When tetragonal At2 Mg1 (P4$_{2}$/nmc, #137) is calculated with HSE06+D3, the average volume per atom is 44.7 Å3/atom.